Computed values

hexagonal La2O3 (P-3m1), (10-11) surface, 11.8 Å film by r2SCAN -> conduction band minimum below the vacuum level 0.85 eV [experiment: La2O3 (P-3m1): electron affinity = 1.9 eV]
1T-Se₂Sn, W at the Sn position, 1 in 9 by HSE06 -> calculated largest E_g near the Fermi energy 0.297 eV, calculated HOMO-LUMO gap 0.000 eV [experiment: undoped Se2Sn (P-3m1): band gap = 1.02 eV]
CN₂Ti₃ (P4/nmm, tetragonal), (1 0 0) slab, 4.5 Å film by HSE12s (remark: doubtful: it includes the strain energy of another functional's geometry) -> surface energy per unit area 3.60 J/m2
AlLa₂Si (Amm2, orthorhombic), (0 1 0) slab, 4.5 Å film by HISS+SOC (remark: doubtful) -> near-Fermi-level density of states (DOS, window half-width ≈ 0.2 eV) 0.962 states/eV per atom
AlAs₇Ga₇Sb (R3m, rhombohedral), neutral Al on the As site (site 3 of 7), 48-atom cell, from the pure elements by BEEF-vdW (remark: doubtful: it includes the strain energy of another functional's geometry) -> formation energy 3.28 eV
BiCa₄N₂SbZn₂ (I4/mmm, tetragonal) by PBEsol+D3(BJ) -> near-Fermi-level density of states (DOS, window half-width ≈ 0.4 eV) 0.127 states/eV per atom
Se₁₀Ti₄Zr (P3̄m1, trigonal) by LDA -> near-Fermi-level density of states (DOS, window half-width ≈ 0.4 eV) 0.389 states/eV per atom
La₃Sn₂Zn₂ (Immm, orthorhombic), (1 0 0) slab, 8.9 Å film by r2SCAN -> mean nearest-neighbour (NN) spacing 2.888 Å, geometric slab thickness excluding atomic radii 6.889 Å, shortest interatomic distance 2.404 Å
Ba2ZrMoO6 (I4/mmm), neutral Ba vacancy, 30-atom cell, from the pure elements by PBEsol (remark: doubtful) -> formation energy 3.79 eV
InScZr₄ (Cmmm, orthorhombic) by HISS -> calculated band gap 0.00 eV
AgCd₂InSe₄ (I4̄2m, tetragonal), Au at the Ag position, 1 in 4 by r²SCAN+rVV10+SOC -> substitution energy 0.73 eV
Al₃CuGe₂Y₃ (P31m, trigonal), neutral Y vacancy, 27-atom cell, from the pure elements by r2SCAN -> formation energy 3.14 eV
As₃SbTe₄Y₈ (R3̄m, rhombohedral), neutral Y self-interstitial, 32-atom cell, from the pure elements by r2SCAN -> formation energy 4.76 eV
FeTeO3F (P21/c), (001) surface, 6.2 Å film by PBEsol+DMFT (remark: not the ground state) -> calculated band gap 3.42 eV
double perovskite Ca₂FeO₆Os, Ta at the Os position, 1 in 4 by PBEsol (remark: doubtful) -> total magnetization of the cell 11 μ_B, maximum atom-resolved spin moment 3.671 μ_B
Pt5SbSi (P4/mmm) by HSEsol -> calculated band gap 0.00 eV
Rb2TlBr3 (Immm), (100) surface, 9.5 Å film by r2SCAN -> ionization energy 5.30 eV
AuCuZr (P6̄m2, hexagonal), Cd at the Cu position, 1 in 12 by HSE06 (remark: doubtful: it includes the strain energy of another functional's geometry) -> substitution energy 0.01 eV
brownmillerite-type Al₂Ca₂O₅, Ta at the Al position (4-fold site), 1 in 8 by r2SCAN -> substitution energy 3.96 eV
Ca₅O₆V (C2/m, monoclinic), neutral Ca vacancy (site 2 of 3), 36-atom cell by HISS (remark: not the ground state) -> calculated HOMO-LUMO gap 3.584 eV, total magnetization of the cell 7 μ_B, maximum atom-resolved spin moment 2.502 μ_B
Ir2Ni4GaSi (P-4m2), Co substituting for Si, 1 in 4 by PBEsol -> near-Fermi-level density of states (DOS, window half-width ≈ 0.4 eV) 1.111 states/eV per atom, spin polarisation of the electronic states near the Fermi level -18.69 %, total magnetization of the cell 7.7 μ_B, maximum atom-resolved spin moment 1.611 μ_B
Co₂Fe₆Ni₂PdPt (Cm, monoclinic) by r2SCAN -> calculated band gap 0.00 eV
AuPdSb₂ (P3̄m1, trigonal), (101̄0) slab, 14.7 Å film by LDA+SOC -> near-Fermi-level density of states (DOS, window half-width ≈ 0.2 eV) 0.466 states/eV per atom
Rh₂Ta (Cmmm, orthorhombic) by HSE06 -> near-Fermi-level density of states (DOS, window half-width ≈ 0.2 eV) 0.308 states/eV per atom
Ti6In2O (Fm-3m) by LDA (remark: doubtful: it includes the strain energy of another functional's geometry) -> formation enthalpy -0.88 eV per atom
AlCu₂Pt₃Ti₄ (Amm2, orthorhombic) by r2SCAN (remark: doubtful: it includes the strain energy of another functional's geometry) -> formation enthalpy -0.64 eV per atom
Ga₄PdSr₂Zn₃ (C222, orthorhombic) by PBEsol -> lattice constant a 6.169 Å, b 6.190 Å, cell parameter along the c axis 10.34 Å
Ru₆SbTi₅ (Immm, orthorhombic), (0 0 1) slab, 13.0 Å film by r²SCAN+SOC -> near-Fermi-level density of states (DOS, window half-width ≈ 0.2 eV) 0.590 states/eV per atom
Hf2PdAg3 (P4mm) by r2SCAN -> near-Fermi-level density of states (DOS, window half-width ≈ 0.4 eV) 0.386 states/eV per atom
AlSr₂Zn₇ (P4̄m2, tetragonal), neutral Zn vacancy (site 4 of 5), 30-atom cell, from the pure elements by r²SCAN+rVV10 -> formation energy 1.18 eV
PtSrZn (P6̄m2, hexagonal), (112̄0) slab, 4.3 Å film by HSE12s+SOC (remark: doubtful: it includes the strain energy of another functional's geometry) -> surface energy per unit area 0.73 J/m2
BiPd₁₂Zn₃ (P4/mmm, tetragonal), Al at the Zn position (site 2 of 2), 1 in 6 by r2SCAN -> substitution energy -1.16 eV